low-density amorphous structure of InGaZnO4 at 4.75 grams per cubic centimetre, O atom (of a hydroxyl; neighbours Ga at 1.96 Å (which has 4 O), In at 2.20 Å (6 O), In at 2.49 Å (6 O); H at 0.982 Å; 0.98 Å from the defect) at interstitial H (charge +1; as a hydroxyl; nearest metals Zn at 2.4 Å, Ga at 2.5 Å, Ga at 2.6 Å, In at 2.8 Å and In at 3.0 Å) by DFT-r2SCAN (remark: such values missed their lab check; a learned potential made the glass; includes a lasting rearrangement of the glass) => nuclear quadrupole coupling constant C_Q of ¹⁷O -5.20 MHz, asymmetry parameter η of the electric field gradient tensor 0.71